DFT results

- gas-phase ligand exchange between MoO2Br2 and AlI3 to form MoO2BrI and AlBrI2: ωB97X-D3(BJ) d(Mo–I) of the new bond in the first product 2.57 Å, MBO(Mo–I) for the new bond in the first product 1.13, q_Mo (Hirshfeld, product 1) 0.79 e, new Al–Br bond length in the second product 2.23 Å, Mayer bond order of the new Al-Br bond in the second product 1.26, net charge on Al in the second product from Hirshfeld population analysis 0.38 e
- gaseous MoI⁻, septet, anion of: molybdenum monoiodide: ωB97X-D3(BJ) molybdenum–iodine distance 2.790 Å
- MoI3···HI complex in the exit channel of the gas-phase abstraction reaction between MoI4 and atomic hydrogen, quartet PES: ωB97X-D3(BJ) Mo-I bond length (bond that breaks during the reaction) 2.80 Å, Mayer bond order for the molybdenum–iodine bond that undergoes cleavage in the reaction 0.52, separation of the hydrogen and iodine atoms between which the reaction forms a bond 1.62 Å, Mayer bond order of the new H–I bond made by the reaction 0.95
- the gas-phase ligand exchange MoI4 + BH3 → MoHI3 + BH2I: ωB97X-D3(BJ) internuclear separation of the reacting Mo–I bond in the first reactant 2.53 Å, Mayer bond order in reactant 1 of the Mo–I bond involved in the reaction 1.28, Hirshfeld stockholder charge of the first reactant's molybdenum atom 0.34 e, length of the reacting B–H bond in the second reactant 1.20 Å, Mayer bond order of the reacting B-H bond in the second reactant 0.98, q_Hirshfeld(B) in reactant 2 0.18 e